DFT results

HSE06 on r²SCAN geometries gives an O atom (bonded to 3 Ga at 1.85 to 1.98 Å) in amorphous phase of InGaZnO4 (270 K/ps quench) (defect-free, melt-quenched sample 6) (remark: such values missed their lab check; a learned potential made the glass) a NQCC C_Q for ¹⁷O of 4.95 MHz.